Simulation summary

compound & symmetry & case & theory & remark & me* [m₀] \\
\hline
AlB2P2As & I-4m2 & - & PW91 & doubtful & 0.40 \\
CsLuScCAs & P4mm & 2 + 2 superlattice & PBEsol & doubtful & 2.06 \\
chalcopyrite AgAlSe2 & I-42d & - & PBEsol & - & 0.12 \\
PdPtAs4 & P-1 & 1 + 1 superlattice & PBEsol & doubtful: the k-points may have missed a band edge, or a crossing of bands & 0.20 \\
SrBaHfSnO6 & P4/mmm & 2 + 2 superlattice & LDA & - & 0.36 \\
PdBrCl & P2/c & 2 + 2 superlattice & PBE & - & 0.71 \\
Li2AgAuPd2O4 & Pmm2 & 1 + 1 superlattice & PBE & doubtful & 0.75 \\
CsLuS2 & R-3m & - & LAK & - & 0.46 \\